Simulation summary

- Nb3Al5 (Pmmm): PBEsol intrinsic resistivity at 300 K 24.2 μΩ-cm
- Sn3SeS5 (R3, rhombohedral), ε_[11-20] = -0.75%, uniaxial: GW (G0W0@r2SCAN) theoretical minimum direct energy gap 2.429 eV
- AgTlSe2O8 (C2/m, monoclinic): HSE06 (remark: doubtful: it includes the strain energy of another functional's geometry) formation energy from the elements -0.59 eV atom⁻¹
- IrPdGe (P-62m): PBEsol elastic stiffness coefficient c33 247.7 GPa, elastic stiffness coefficient c44 72.09 GPa, νH 0.389, polycrystalline longitudinal sound velocity 4.566 km s⁻¹, polycrystalline transverse sound velocity 1.949 km s⁻¹, Debye temperature from elastic wave velocities 267.0 K
- ordered As2Se1.5Te1.5 (Cm, monoclinic), (100) in-plane biaxial strain of -3%: rVV10 strain energy per atom 14.05 meV per atom, average in-plane stress (tensile positive) -2.913 GPa
- AuInGa2 (P4/mmm, tetragonal): HSE06 elastic stiffness coefficient c33 77.37 GPa, elastic stiffness coefficient c44 6.17 GPa, νH 0.450, polycrystalline longitudinal sound velocity 2.554 km s⁻¹, polycrystalline transverse sound velocity 0.774 km s⁻¹, Debye temperature from elastic wave velocities 96.49 K
- RbBrCl2 (R-3m, rhombohedral): vdW-DF2 elastic stiffness coefficient c13 6.72 GPa, elastic stiffness coefficient c33 43.75 GPa, elastic stiffness coefficient c44 5.25 GPa, νH 0.329, polycrystalline longitudinal sound velocity 2.800 km s⁻¹, polycrystalline transverse sound velocity 1.415 km s⁻¹
- ordered Cd0.25Hg0.5Zn0.25S0.25Te0.75 (Amm2, orthorhombic): PET-OMat-S (machine-learned potential) VRH shear modulus G 13.67 GPa, VRH-averaged elastic modulus E 36.58 GPa, Γ-point frequency of the computational cell's topmost phonon branch 201.0 1/cm, mixing enthalpy with respect to Amm2 Cd3ZnSTe3 and Amm2 Hg3ZnSTe3 9.327 meV per atom, νH 0.338, polycrystalline longitudinal sound velocity 2.956 km s⁻¹
- ordered Nb0.5Ta0.5Al5 (P312, trigonal): PBEsol bulk modulus B0 113 GPa
- AgGa4AlS8 (P-42m, tetragonal): SevenNet-l3i5+D3(BJ) (machine-learned potential) (remark: without LO-TO splitting) ω_max(Γ) 441 1/cm
- Sr5ZnO6 (C2/m, monoclinic): MACE-MPA-0 (machine-learned potential) lowest zone-center optical phonon frequency (negative if imaginary) -114.4 1/cm
- LuGa2N3 (Imm2, orthorhombic), with the lattice vectors of LuAl2N3: r²SCAN lowest zone-center optical phonon frequency (negative if imaginary) 107.1 1/cm
- Ag2HgSnTe4 (I-42m, tetragonal): r²SCAN formation energy from the elements -0.18 eV atom⁻¹
- ZrAuAl (P-6m2, hexagonal): r2SCAN+rVV10 V/N 18.3 A^3/atom
- Si7C (P-4m2, tetragonal), (110) in-plane biaxial strain of -1.6%: r²SCAN (remark: without LO-TO splitting) ω_max(Γ) 595 1/cm
- Cd3SSe2 (P31m, trigonal): PBEsol V/N 26.9 A^3/atom